crystal	symmetry	case	functional	remark	result
F on O's site in amorphous Ga-Zn oxide (Ga:Zn = 1:1)	-	at an O site originally bonded to Ga at 1.85 Å, Ga at 1.89 Å, Zn at 2.12 Å, Zn at 2.25 Å	HSE06 (relaxed in HSE06)	a learned potential made the glass; not checked against measurements; one site in one model	charge-state transition level (−1/+1) under the CBM -0.20 eV
O interstitial in amorphous In-Zn-O (In:Zn = 1:1)	-	at a site where it rests at charge 0 as a peroxide ion, with O bonded to Zn at 1.99 Å, Zn at 2.16 Å, In at 2.21 Å, and O bonded to Zn at 2.12 Å, Zn at 2.19 Å, In at 2.30 Å	DFT-r2SCAN	a learned potential made the glass; not checked against measurements, and a related check on crystals missed; the RPA puts such levels lower in energy; one site in one model; includes a lasting rearrangement of the glass	charge-state transition level (−2/0) under the CBM 0.44 eV
O interstitial in amorphous In₂O₃	-	at a site where it rests at charge 0 as a peroxide ion, with O bonded to In at 2.20 Å, In at 2.49 Å, In at 2.58 Å, In at 2.65 Å, and O bonded to In at 2.21 Å, In at 2.27 Å, In at 2.31 Å	DFT-HSE06	a learned potential made the glass; not checked against measurements, and a related check on crystals missed; the RPA puts such levels lower in energy; one site in one model	charge-state transition level (−2/0) under the CBM 0.52 eV
interstitial O in amorphous In-Ga-Zn oxide (In:Ga:Zn = 1:3:2)	-	at a site where it rests at charge 0 as a peroxide ion, with O bonded to Ga at 1.94 Å, Ga at 2.12 Å, and O bonded to Zn at 2.02 Å, Ga at 2.16 Å, Zn at 2.19 Å	DD-PBE0	a learned potential made the glass; not checked against measurements, and a related check on crystals missed; one site in one model	charge-state transition level (−2/0) under the CBM 2.20 eV; charge-state transition level (−2/0) referenced to the VBM 1.72 eV
fluorine substituting for oxygen in amorphous gallium zinc oxide with Ga:Zn = 5:1	-	at an O site with original Ga–O bond lengths of 1.83, 1.84 and 1.92 Å	DFT-r2SCAN	a learned potential made the glass; not checked against measurements; one site in one model; one of its charges may have a lower form; the ion has left its site, so it's more like an interstitial near a neutral vacancy; includes a lasting rearrangement of the glass	charge-state transition level (−1/+1) under the CBM -0.06 eV
interstitial H in amorphous In-Sn oxide (In:Sn = 5:1)	-	mean over sites	DFT-r2SCAN	a learned potential made the glass; not checked against measurements; the RPA puts such levels lower in energy	level depth E_C − ε(+1/-1) with charge -1 limited to the hydride form -1.64 eV
chlorine-on-oxygen substitutional defect in amorphous indium-gallium-zinc oxide (In:Ga:Zn molar ratio of 3:1:1)	-	at an O site with original In–O bond lengths of 2.06, 2.06 and 2.17 Å	DD-PBE0	a learned potential made the glass; not checked against measurements; one site in one model; one of its charges may have a lower form; includes a lasting rearrangement of the glass	charge-state transition level (−1/+1) under the CBM -0.36 eV
O at an interstitial site in amorphous InGaZnO₄ formed by cooling at 3 K/ps	-	at a site where it rests at charge 0 as a peroxide ion, with O bonded to In at 2.19 Å, In at 2.22 Å, Zn at 2.26 Å, and O bonded to Ga at 2.10 Å, Zn at 2.11 Å	DFT-r2SCAN	a learned potential made the glass; not checked against measurements, and a related check on crystals missed; a single hole may be bound too weakly; one site in one model	charge-state transition level (−1/0) under the CBM 0.92 eV; charge-state transition level (−1/0) referenced to the VBM 0.64 eV
molecule of O₂ occupying an interstice in an amorphous oxide of In and Ga in the atomic ratio 3:1	-	at a site beside a void where it rests at charge 0 as a triplet O₂ molecule, with O–In bonds of 2.36 Å and 2.50 Å	DD-PBE0	a learned potential made the glass; not checked against measurements, and a related check on crystals missed; one site in one model; includes a lasting rearrangement of the glass	charge-state transition level (−2/−1) under the CBM 0.60 eV
Cl on N's site beside Cl on N's site in free-standing monolayer h-BN	-	-	DFT-HSE06	the same atoms are lower as another defect; the conduction band edge is a weakly bound state; an unsure charge correction; such values missed their lab check	charge-state transition level (+1/+2) under the CBM 6.07 eV; charge-state transition level (−2/−1) under the CBM -0.64 eV
H interstitial in amorphous In-Ge-O (In:Ge = 5:1)	-	155-atom supercell, sample 3	HSE06 (relaxed in HSE06)	a learned potential made the glass; not checked against measurements; the RPA puts such levels lower in energy	E_c − E(+1/-1) between the ground-state sites of the two charge states (q = -1: hydride only) -1.07 eV; E_CBM − ε(+1/-1), each charge state in its own ground-state site -0.66 eV
B-Nb₂O₅	-	point defect Bᵢ	DFT-HSE06	a lower state may be missing; the host's gap is unsure; this method missed its lab check	charge-state transition level (+2/+3) under the CBM 0.67 eV; charge-state transition level (+1/+2) under the CBM 0.30 eV
Cl on O's site in amorphous Ga-Zn oxide (Ga:Zn = 1:2)	-	mean over sites	DFT-HSE06	a learned potential made the glass; not checked against measurements; some of its traps are shallow in r2SCAN, and may ionise in a larger cell	charge-state transition level (−1/+1) under the CBM -0.37 eV
GeSi₃	No. 115	point defect F(Ge), alloy with ordered site occupancies	DD-RSH-CAM	this method missed its lab check	charge-state transition level (0/+1) under the CBM 0.59 eV
H interstitial in amorphous In-Hf-O (In:Hf = 5:1)	-	mean over samples	DD-PBE0	a learned potential made the glass; not checked against measurements; some of its traps are shallow in r2SCAN, and may ionise in a larger cell	E_CBM − ε(+1/-1), each charge state in its own ground-state site -0.33 eV
H interstitial in amorphous In-Si-O (In:Si = 14:1)	-	152-atom supercell, sample 6	DFT-r2SCAN	a learned potential made the glass; not checked against measurements; the RPA puts such levels lower in energy; the trap may ionise in a larger cell	E_CBM − ε(+1/-1), each charge state in its own ground-state site -1.11 eV
O-vacancy defect in an a-In-Ga-O film composition of In:Ga = 1:1 (atomic)	-	site-averaged	DFT-HSE06	a learned potential made the glass; not checked against measurements; the RPA puts such levels lower in energy; some of its traps are shallow in r2SCAN, and may ionise in a larger cell	charge-state transition level (0/+2) under the CBM -0.30 eV
O at an interstitial site in amorphous In-Ga-Zn oxide (In:Ga:Zn = 1:1:2 at. ratio)	-	site hosting a peroxo group at defect charge 0, one O having Ga neighbors at 1.97 and 2.05 Å, its partner Ga at 1.92 Å and Zn at 1.95 Å	HISS	a learned potential made the glass; not checked against measurements, and a related check on crystals missed; a single hole may be bound too weakly; one site in one model; includes a lasting rearrangement of the glass; a lower form of another sort isn't counted	charge-state transition level (−2/−1) under the CBM 1.86 eV; charge-state transition level (−2/−1) referenced to the VBM 1.57 eV
H at an interstitial site in amorphous In-Sn-Zn oxide (In:Sn:Zn = 1:1:1 at. ratio)	-	site-averaged	DFT-HSE06	a learned potential made the glass; not checked against measurements; the RPA puts such levels lower in energy; some of its traps are shallow in r2SCAN, and may ionise in a larger cell	charge-state transition level (−1/+1) under the CBM -0.91 eV; energy of the conduction band minimum relative to the (+1/-1) transition level, after any downhill hop at each charge -0.94 eV
F on O's site in amorphous Ga-Zn oxide (Ga:Zn = 2:1)	-	at an O site originally bonded to Ga at 1.80 Å, Ga at 1.84 Å, Zn at 2.13 Å	DFT-HSE06	a learned potential made the glass; not checked against measurements; one site in one model; one of its charges may have a lower form; the ion has left its site, so it's more like an interstitial near a neutral vacancy	charge-state transition level (−1/+1) under the CBM -0.16 eV
α-quartz GeO2	P3121	In on Ge's site	DD-RSH-CAM	not converged with the cell's size; the host's gap may be too wide; this method missed its lab check	charge-state transition level (0/+3) under the CBM 5.00 eV
fluorine-on-oxygen substitutional defect in amorphous indium-gallium-zinc oxide (In:Ga:Zn molar ratio of 5:1:3)	-	O site with bonds of 1.92 Å to Ga, 2.14 Å to Zn, and 2.26 and 2.28 Å to In before substitution	HSE06 (relaxed in HSE06)	a learned potential made the glass; not checked against measurements; one site in one model; one of its charges may have a lower form	charge-state transition level (−1/+1) under the CBM -0.87 eV
fluorine-on-oxygen substitutional defect in amorphous indium-gallium-zinc oxide (In:Ga:Zn molar ratio of 10:1:1)	-	original O-site coordination: 1 Zn + 3 In at 2.03, 2.13, 2.16 and 2.37 Å, respectively	HISS	a learned potential made the glass; not checked against measurements; one site in one model; one of its charges may have a lower form; includes a lasting rearrangement of the glass	charge-state transition level (−1/+1) under the CBM -0.47 eV
interstitial O in amorphous In-Ga-Zn oxide (In:Ga:Zn = 2:1:1)	-	at a site where it rests at charge 0 as a peroxide ion, with O bonded to Ga at 2.05 Å, In at 2.49 Å, In at 2.60 Å, and O bonded to In at 2.15 Å, In at 2.21 Å	HSE06 (relaxed in HSE06)	a learned potential made the glass; not checked against measurements, and a related check on crystals missed; one site in one model; includes a lasting rearrangement of the glass; a lower form of another sort isn't counted	charge-state transition level (−1/0) under the CBM 0.07 eV; charge-state transition level (−1/0) referenced to the VBM 2.35 eV